Calculated properties

Magnesium substituting for zirconium paired with fluorine substituting for oxygen (Mg_Zr–F_O) in monoclinic zirconia (charge 0, spin 1/2, on the O site with 3 Zr at a mean 2.09 Å, about C1 symmetry, nucleus: Zr with 7 O at 2.05 to 2.25 Å, 2.25 Å from the atom with the most spin) was studied in DFT-HSE06 (remark: this charge is never the stable one; the isotropic part is numerically unsure by about 3 MHz; the isotropic part lacks core polarization), where its smallest-magnitude principal value of the ⁹¹Zr hyperfine tensor equals 8.84 MHz, its intermediate-magnitude principal value of the ⁹¹Zr hyperfine tensor equals 9.50 MHz and its zirconium-91 principal hyperfine coupling (largest in magnitude) equals 10.6 MHz.
Al on Hf's site next to Al on Hf's site in HfZrO4 in Pc (polar orthorhombic phase, Hf and Zr in alternate (001) planes, charge -1, spin 1/2, about C1 symmetry, nucleus: Zr with 7 O at 2.05 to 2.35 Å, 3.52 Å from the atom with the most spin) was studied in DFT-HSE06 (remark: this charge is never the stable one; the isotropic part is numerically unsure by about 3 MHz; the isotropic part lacks core polarization), where its smallest-magnitude principal value of the ⁹¹Zr hyperfine tensor equals 2.30 MHz, its intermediate-magnitude principal value of the ⁹¹Zr hyperfine tensor equals 3.09 MHz and its zirconium-91 principal hyperfine coupling (largest in magnitude) equals 3.47 MHz.
Within DFT-HSE06, Zr on Hf's site next to interstitial N in monoclinic HfO2 in P21/c (charge +2, spin 1/2, about C1 symmetry, nucleus: Zr with 7 O at 2.07 to 2.29 Å and 1 N at 2.40 Å, part of the defect, 2.4 Å from the atom with the most spin) (remark: the isotropic part is numerically unsure by about 3 MHz; the isotropic part lacks core polarization) is found to have a smallest-magnitude principal value of the ⁹¹Zr hyperfine tensor of 5.01 MHz, an intermediate-magnitude principal value of the ⁹¹Zr hyperfine tensor of 5.30 MHz and a zirconium-91 principal hyperfine coupling (largest in magnitude) of 6.83 MHz.